First-principles data

Compound & System & Theory & Result \\
\hline
transition state of the aqueous hydrolytic cleavage of Hf-O in Hf(OH)₃-OHf(OH)₃ (HfO₂ model cluster) & no further explicit waters, etchant at 1 mol/L, hydrolysis; at this point: Hf-O breaks & B3LYP-D4/C-PCM & Hf–O distance to the leaving group 3.352 angstrom; imaginary frequency (absolute value) 34 cm⁻¹ \\
gas-phase TS for protolytic formation of Hf(CH₃O)₂(OH)₂ from Hf(CH₃O)₃(OH) and H₂O with release of CH₃OH & singlet path & ωB97X-D3(BJ) & breaking hafnium–oxygen bond distance 2.18 angstrom; bond order (Mayer) of the Hf–O bond undergoing cleavage 0.52; breaking hydrogen–oxygen bond distance 1.24 angstrom; bond order (Mayer) of the H–O bond undergoing cleavage 0.45; bond-forming Hf···O distance 2.19 angstrom; Mayer bond order between the bond-forming Hf and O atoms 0.57 \\
gas-phase TS for protolytic formation of Hf(CH₃O)₂(NH₂)₂ from Hf(CH₃O)₃(NH₂) and NH₃ with release of CH₃OH & singlet path & ωB97X-D3(BJ) & breaking hafnium–oxygen bond distance 2.26 angstrom; bond order (Mayer) of the Hf–O bond undergoing cleavage 0.45; breaking hydrogen–nitrogen bond distance 1.36 angstrom; bond order (Mayer) of the H–N bond undergoing cleavage 0.40; bond-forming Hf···N distance 2.24 angstrom; Mayer bond order between the bond-forming Hf and N atoms 0.65 \\